With GW (G0W0@HSE06), we obtain for Zn2SnSe4 (I-42m) a calculated bandgap of 2.18 eV.
With r2SCAN meta-GGA, we obtain for ZrTaNbSb (I4/mmm, tetragonal) a calculated bandgap of 0.00 eV.
With r2SCAN meta-GGA, we obtain for InB₃P₃As (Cm, monoclinic) (at p = 4 GPa) a calculated bandgap of 0.00 eV.
Calculations on ordered Hf₀.₅Ti₀.₅SeTe (C2/m, monoclinic) (fixed HfSnSe₂Te₂ cell) with rev-vdW-DF2 yield a calculated bandgap of 0.00 eV.
With HSE06+D3(BJ), we obtain for Bi₂SbGaS₆ (R3m, rhombohedral) (at p = 6 GPa) a calculated bandgap of 0.27 eV.
With HSE06 hybrid DFT, we obtain for AlB2-type CrB₂ a calculated bandgap of 0.00 eV. When it is measured, the band gap is 0 eV (a metal, no gap).
Calculations on NaTaO₂ (P6₃/mmc, hexagonal) with r2SCAN0 yield a calculated bandgap of 3.26 eV.
With DFT (PBEsol), we obtain for Fe3Co3Pd2 (P4mm) (at 6 GPa) a calculated bandgap of 0.00 eV.
With HSE06 hybrid DFT, we obtain for Al₃N₂P (Cmc2₁, orthorhombic) (fixed Ga₃N₂P cell) a calculated bandgap of 3.63 eV.
With vdW-DF3-opt1, we obtain for Ta₂WNbSe₈ (P6̄m2, hexagonal) a calculated bandgap of 0.00 eV.
Calculations on La₂Fe₂O₃S₂ (I4/mmm, tetragonal) (-2.4% uniaxial deformation along [110]) with PBEsol+DMFT yield a calculated bandgap of 2.15 eV.
With rMS-RPBEl, we obtain for MnBAsO (Pmc2₁, orthorhombic) a calculated bandgap of 0.00 eV.
Calculations on Y₂Pt₆B (Fm3̄m, cubic) with r2SCAN meta-GGA yield a calculated bandgap of 0.00 eV.
Calculations on Cu₆SnWSe₈ (F4̄3m, cubic) with DFT (PBEsol) (remark: doubtful: the gap is so narrow that the bands may be crossed or inverted) yield a calculated bandgap of 0.04 eV.
With HSE06 hybrid DFT, we obtain for MgNi₂O₃ (C2/c, monoclinic) (remark: not the ground state) a calculated bandgap of 3.59 eV.
With HSE06 hybrid DFT, we obtain for chalcopyrite CdSiAs₂ (at p = 2 GPa) a calculated bandgap of 1.68 eV. Measurements on CdSiAs2 (chalcopyrite, I-42d) at ambient pressure find a band gap of 1.55 eV (at Γ).